Calculated properties

adsorbed SiH₂Br on the silicon-terminated (210) surface of TiSi (indexed with b < c < a) / rev-vdW-DF2 / shortest Si-Ti distance (adsorbate Si, surface Ti) 2.49 Å / shortest bond between an Si atom of the adsorbate and an Si atom of the surface 2.80 Å / shortest H-Ti distance (adsorbate H, surface Ti) 2.00 Å / shortest Br-Ti distance (adsorbate Br, surface Ti) 2.68 Å / d_max(Si-H) within the adsorbate 1.60 Å / intra-adsorbate Si–Br bond length 2.51 Å